Simulation summary

crystal & space group & functional & average imaginary part of the interband relative permittivity (800–2500 nm) \\
\hline
Al4InRhSc & P4/mmm, no. 123 & r²SCAN & 19 \\
SrTcMnP2 & I-4m2 & r²SCAN & 18 \\
GaZn4Ir & C2/c, no. 15 & r²SCAN & 37 \\
dihafnium nitride & P-3m1, no. 164 & r²SCAN & 17 \\
CuHfBaAs3 & Cmcm, no. 63 & r²SCAN & 12 \\
PbAuSb & P6_3mc, no. 186 & r2SCAN+rVV10 & 37 \\
Au5InGe & P4/mmm & r²SCAN & 27 \\
GaIr3Hf3Ge2 & P-62m, no. 189 & r²SCAN & 18 \\
Sr2Zn5Si3 & P4mm & r²SCAN & 16 \\
Tl2Ca2N & P-3m1, no. 164 & r²SCAN & 16 \\
PrPdIn & P-62m & r²SCAN & 29 \\
SnLa3N2 & Pmmn, no. 59 & r2SCAN+rVV10 & 6.1 \\
LaSr2Si4 & Immm, no. 71 & r²SCAN & 24 \\
Y6SiAs2Te3 & C2/m, no. 12 & r2SCAN+rVV10 & 1.9 \\
Au6Cu5Hf & Immm, no. 71 & r²SCAN & 45 \\
CrB-type strontium monosilicide & Cmcm, no. 63 & r²SCAN & 9.1 \\